Simulation summary

Q: What does r²SCAN+rVV10 give for a Si atom (bonded to 2 H and N, and to 2 O of the surface) of intact adsorbed SiH3(NEt2) on hydroxylated monoclinic HfO2(-111) surface (2.3 terminal OH/nm², 2.3 bridging OH/nm²) (surface coverage 0.76 nm⁻²)?
A: The shortest bond length Si-H is 1.51 Å, the longest bond length Si-H is 1.59 Å, the bond length Si-N is 1.86 Å, the shortest bond length Si-O (to the surface) is 1.80 Å, the longest bond length Si-O (to the surface) is 1.82 Å and the height above the adsorbate-free surface's top heavy atom is 0.4 Å.

Task: estimate the HSE06 hybrid DFT result for interstitial N next to interstitial N in wurtzite AlN (P63mc) (charge -1, spin 1/2, about C1 symmetry, nucleus: N with 1 N at 1.33 Å and 3 Al at 1.90 to 2.04 Å, part of the defect and with the most spin).
Answer: principal ¹⁴N hyperfine value (smallest in size) -11.3 MHz, principal ¹⁴N hyperfine value (middle in size) -12.3 MHz, principal ¹⁴N hyperfine value (largest in size) 73.1 MHz and core-polarization part of the isotropic ¹⁴N hyperfine coupling -27.8 MHz

Q: What does HSE06 (relaxed in HSE06) give for H_O (one H on an O site) in amorphous In-Ga-Sn oxide with In:Ga:Sn = 1:1:1 (site-averaged) (remark: a learned potential made the glass; not checked against measurements; leaves out levels buried in the valence band, so may be too shallow; some of its traps are shallow in r2SCAN, and may ionise in a larger cell)?
A: The filled Kohn-Sham defect level relative to the conduction band minimum (charge -1) is -0.97 eV.

Q: What does HSE06 on r²SCAN geometries give for an O atom (bonded to 2 In and 1 Ga; 2.73 Å from the defect) at interstitial H (charge +1; as a hydroxyl; nearest metals Zn at 2.3 Å, Ga at 2.4 Å, In at 2.6 Å, Ga at 3.0 Å and In at 3.0 Å) in amorphous In-Ga-Zn oxide (In:Ga:Zn = 3:2:1) (remark: such values missed their lab check; a learned potential made the glass)?
A: The quadrupole coupling C_Q of ¹⁷O is -3.86 MHz.

Q: What does r²SCAN+rVV10 give for the band of the N-C stretch of CH2 bonded to C and N (mixed with the N-C stretch of CH3 bonded to N; one mode per cell) at the reacting site before the step O-Hf(NEtMe)(OH)2* + H2O → O-Hf(OH)3* + HNEtMe (earlier: Hf(NEtMe)4 binds at O-H and loses NEtMe as HNEtMe, then H2O replaces the grafted group's NEtMe with OH, releasing HNEtMe (twice)) on SiO2(101) (α-cristobalite, 4.9 single silanols/nm²) (1.6 nm² surface cell)?
A: The mean length of the stretching bonds is 1.457 Å, the Cartesian force constant between the bond's two atoms (along the bond) is 18.8 eV/Å² and the share of the named motion in the band is 39 %.

Task: estimate the r2SCAN meta-GGA result for C on S's site next to C on S's site in 2H-WS2 (P63/mmc) (2H polytype, at the measured lattice, charge -1, D3h symmetry, local vibrational mode: the 4th highest of 5, shared by the defect's C and C).
Answer: share of the mode's kinetic energy (on one of the defect's two C) 0.43, share of the mode's kinetic energy (on the other of the defect's two C) 0.43, share of the mode's kinetic energy (on a W 2.03 Å from the defect's C, the highest in share of 3 such) 0.03, share of the mode's kinetic energy (on a W 2.03 Å from the defect's C, the 2nd highest in share of 3 such) 0.03, share of the mode's kinetic energy (on a W 2.03 Å from the defect's C, the 3rd highest in share of 3 such) 0.03 and angle of the motion from the c axis (for one of the defect's two C) 0 degrees

Q: What does DD-PBE0 on HSE06 geometries give for Be on Ga's site next to interstitial Li in β-Ga2O3 (C2/m) (charge +1, spin 1/2, on the Ga site with 4 O at a mean 1.84 Å, about Cs symmetry)?
A: The net spin on all the Be atoms is 0.00 electrons, the net spin on all the Ga atoms is -0.01 electrons, the net spin on all the Li atoms is 0.00 electrons and the net spin on all the O atoms is 1.02 electrons.

Task: estimate the ωB97M-V//ωB97X-D3(BJ) result for gaseous NbF5(PMe3) (name: pentafluoro(trimethylphosphine)niobium).
Answer: P 3p share of the orbital emptied by vertical ionization 49 %, F 2p share of the orbital emptied by vertical ionization 12 %, C 2p share of the orbital emptied by vertical ionization 11 %, H 1s share of the orbital emptied by vertical ionization 9 %, Nb 4d share of the orbital emptied by vertical ionization 7 % and P 3s share of the orbital emptied by vertical ionization 6 %

Q: What does r²SCAN with semicore states give for a Ga atom (bonded to 5 O at 1.84 to 2.05 Å) in a-In-Ga-O (cation ratio In:Ga = 1:2) (defect-free, melt-quenched sample 5) (remark: such values missed their lab check; a learned potential made the glass)?
A: The quadrupole coupling C_Q of ⁷¹Ga is -16.1 MHz.

Q: What does HSE06 on r²SCAN geometries give for an O atom (bonded to 3 Ga; 3.37 Å from the defect) at an O vacancy holding one H (charge +1; as H on metal; the missing O was bonded to 2 Ga and 1 Zn; nearest metals Ga at 1.8 Å, Ga at 1.9 Å, Zn at 2.6 Å, Zn at 2.9 Å and Ga at 3.3 Å) in a-Ga-Zn-O (cation ratio Ga:Zn = 1:1) (remark: such values missed their lab check; a learned potential made the glass)?
A: The quadrupole coupling C_Q of ¹⁷O is 5.52 MHz.

Q: What does RPBE give for Ga at the Σ19 symmetric tilt grain boundary of bcc Mo with boundary plane (116) and tilt axis [1-10] (0.61 nm² per solute atom) (remark: only its sign in r2SCAN was checked against measurements)?
A: The Rice-Wang change in the work of separation per solute atom (negative if embrittling) (solute at its most stable site on either fracture surface) is -0.84 eV.

Q: What does HSE06-D3(BJ)//r²SCAN+rVV10 with a ωB97M-V cluster correction give for the etch step (*Ge)(*GeH)GeF2 + H2O(g) → (*Ge)GeF2(OH) + *GeH2 (H2O breaking the Ge-Ge chain bond; once the site has reacted with 1 HF) on H-Ge(110) surface with each top Ge atom singly terminated (cell area 1.36 nm²) (remark: r2SCAN+rVV10 missed its lab check on barriers)?
A: The activation barrier (from the adsorbed state) is 1.74 eV, the transition-state energy (relative to the separated reactants) is 1.44 eV and the reverse barrier is 1.10 eV.

Task: estimate the r2SCAN meta-GGA result for S diffusion along the coincidence interface of Ir(111) with Ti-terminated TiN(111) (matched at 16:13 surface cells, rotated by 13.9°, TiN strained by 0.8% and 0.8%) (remark: this method missed its lab check; an idealized interface).
Answer: energy of the substitutional S above the most stable state of S there 0.33 eV, energy of the pair of substitutional S and a vacancy on Ir sites above the most stable state of S there 0.00 eV and energy of the S interstitial or interstitialcy above the most stable state of S there 1.15 eV

Q: What does r²SCAN+rVV10 give for the reaction Al-N-H* + AlMe3 → Al-N-AlMe2* + CH4 (next cycle's ligand exchange; following N-H* + AlMe3 → N-AlMe2* + CH4 and then N-AlMe2* + NH3 → N-AlMe(NH2)* + CH4 and then N-AlMe(NH2)* + NH3 → N-Al(NH2)2* + CH4; the grafted Al is bonded to one N and two NH2 of the surface) on β-Si3N4(0001) (NH2: 6.0/nm², NH: 6.0/nm²) (cell area 1.50 nm²) (remark: other bonds change too; charges from the smooth valence density)?
A: The Bader charge of the reacting N atom at the transition state is -1.54 e, the Bader charge of the reacting H atom at the transition state is 0.35 e, the Bader charge of the reacting Al atom at the transition state is 2.33 e and the Bader charge of the reacting C atom at the transition state is -0.51 e.

Q: What does DFT-LDA give for monoclinic (P21/c) HfO2 with Sc on 12.5% of the cation sites and W on 6.25% of the cation sites (stress-free, one quasi-random Hf26Sc4W2O64 cell) (remark: not checked against measurements)?
A: The shortest edge of the pseudocubic cell is 5.031 Å, the middle edge of the pseudocubic cell is 5.125 Å and the longest edge of the pseudocubic cell is 5.191 Å.

Q: What does r²SCAN+rVV10 give for the reaction Si-H + HBr → Si-Br + H2 of one molecule with one Si-H bond in amorphous hydrogenated silicon with 10 at.% hydrogen content (simulated as H12Si108) (minimum encountered when sampling such bonds) (remark: barely checked against measurements; a learned potential made the glass; some cells of the glass have a lower form; probably about 0.2 eV too low, to judge by coupled cluster on molecules; the molecule may have easier ways to react; a higher saddle may lie on the way)?
A: The transition-state energy (relative to the free gas and the empty glass) is 0.06 eV.

Q: What does r2SCAN meta-GGA give for an In atom (bonded to 5 O; 2.87 Å from the defect) at an O vacancy holding one H (charge +1; as H on metal; the missing O was bonded to 2 In and 2 Zn; nearest metals Zn at 2.0 Å, Zn at 2.0 Å, In at 2.2 Å, In at 2.9 Å and Zn at 3.2 Å) in a-In-Zn-O (cation ratio In:Zn = 1:5) (remark: not checked against measurements; a learned potential made the glass; without the cell's charged background, about 0.2 eV higher per unit of positive charge; with the core hole its sign may differ)?
A: The initial-state In 1s binding-energy shift (relative to its element's mean in the defect-free film) is 0.40 eV and the initial-state In 1s binding-energy shift (relative to the same atom without the defect) is 0.08 eV.

Task: estimate the r2SCAN meta-GGA result for an O atom (bonded to 2 In and 1 Ga; 3.41 Å from the defect) at interstitial H (charge +1; as a hydroxyl; nearest metals In at 2.5 Å, In at 2.6 Å, In at 2.6 Å, In at 2.8 Å and In at 3.1 Å) in a-InGaZnO (In:Ga:Zn = 10:1:1) (remark: not checked against measurements; a learned potential made the glass; includes a lasting rearrangement of the glass; without the cell's charged background, about 0.2 eV higher per unit of positive charge; with the core hole its sign may differ).
Answer: initial-state O 1s binding-energy shift (relative to its element's mean in the defect-free film) 0.29 eV and initial-state O 1s binding-energy shift (relative to the same atom without the defect) 0.44 eV

Task: estimate the LC-ωPBE-D3(BJ)/SMD//B3LYP-D4 result for the aqueous oxidation of the Cd-Se bond of Cd(OH)(H2O)2-SeH (a cluster model of CdSe) by Br2 (3 further explicit waters, etchant at 1 mol/L, multistep oxidation) (remark: this method missed its lab check; the change with temperature is unreliable; rough, as its top isn't a saddle; the metal has fewer neighbors than in many solids, so may react far more easily than its film; the metal may hold too few waters; ωB97M-V's barriers on metals are below measured ones).
Answer: log10 of the Eyring rate per bond in s⁻¹ (80 °C, 1 mol/L of etchant) 9.7

Q: What does rev-vdW-DF2 give for the band of the symmetric C-H stretch of CH3 bonded to O (one mode per cell) at the reacting site after the step MeOH → OMe* + H* (MeOH dissociates at a bond to H) on Ru(0001), with a quarter layer of O in hcp hollows (2×2) (1.0 nm² cell) (remark: the product may have lower forms)?
A: The mean length of the stretching bonds is 1.102 Å.

Task: estimate the PBEsol ΔSCF on r²SCAN+rVV10 geometries result for a surface Al atom (bonded to 6 Ru and 4 Al, and to 2 C and Co of the adsorbate; 0.2 Å below the adsorbate-free surface's top heavy atom) beside intact adsorbed dicobalt hexacarbonyl tert-butylacetylene on bare RuAl(110) (coverage 1.00 per nm²) (remark: its lab check passed, but had no case like this; partly dissociated, with a bond stretched by over 18%; its calibration, in a metal, may not carry over; at best metastable, as a reacted form is lower).
Answer: core-level Al 2p3/2 binding energy (from the Fermi level, calibrated to one measured line) 72.27 eV

Task: estimate the ωB97M-V with measured sublimation enthalpies result for the reaction Pt(CH3)2(CO)2(g) + 5/3 O3(g) → Pt(s) + 2/3 CO2(g) + 2 CO(g) + 5/3 O2(g) + 4/3 CH4(g) + 1/3 H2O(g) (remark: this method missed its lab check).
Answer: reaction enthalpy at 298 K -7.90 eV

Task: estimate the PBE0-D3(BJ)/SMD//B3LYP-D4 with no outer waters result for [Fe(NH2OH)(H2O)5]²⁺ + NH2OH ⇌ [Fe(NH2OH)2(H2O)4]²⁺ + H2O in water (ligand, in any protonation state: hydroxylamine) (remark: the same calculation in ωB97M-V/SMD missed its lab check; the method's mean absolute error on like measurements is 10.0 log units).
Answer: log10 of the binding constant at 25 °C 3.6

Task: estimate the HSE06-D3(BJ) on r²SCAN+rVV10 geometries result for a bilayer of GaSe-type GaInS2 (S-In-Ga-S from the bottom) on SnS2 sliding from AbC AbbA to AbC BccB stacking (bottom-up stacking notation, uppercase anions, strained into a commensurate 1×1 cell) (remark: not checked against measurements).
Answer: change in the electrostatic potential step (vacuum above minus below) -2.0 mV and switchable 2D polarization (half the magnitude of the change in the vertical dipole per area) 0.009 pC/m